MgAlB14 (Imma): theory against experiment

Young's modulus: calculated: r²SCAN 454 GPa | lab: 375 GPa (ultrasonic); 396 GPa (orthorhombic, polycrystal, flexure with strain gages)
Bulk modulus: calculated: r²SCAN 208 GPa | lab: 190 GPa (ultrasonic)